formula; case; method; remark; energy change of reaction, final state = separated products [eV]; ΔE_rxn (adsorbed products, before desorption) [eV]; desorption energy of the gas-phase product [eV]
hydroxyl-terminated α-Al2O3(0001), 15.3 bridging OH per nm²; "reaction O-H* + O-AlMe(OiPr)* → (O)2Al(OiPr)* + CH4 (later ligand exchange; following O-H* + AlMe2(OiPr) → O-AlMe(OiPr)* + CH4; the grafted Al is bonded to one O and one OH of the surface), surface supercell of 1.37 nm²"; RPBE//r²SCAN+rVV10; not checked against measurements; -1.05; -0.95; -0.10